Simulation summary

Crystal, System, Method, Remark, Mean initial-state O 1s binding-energy shift (relative to the same atoms without the defect) [eV]
"InGaZnO₄ (amorphous, low density, 5.24 g/cm³)", "10 O atoms (those within 4 Å of the defect) at an O vacancy (charge +2; the missing O was bonded to 1 Ga and 2 Zn; nearest metals Zn at 2.1 Å, Zn at 3.1 Å, Zn at 3.3 Å, Zn at 3.4 Å and In at 3.4 Å)", r2SCAN, "not checked against measurements; a learned potential made the glass; includes a lasting rearrangement of the glass; without the cell's charged background, about 0.2 eV higher per unit of positive charge", 0.41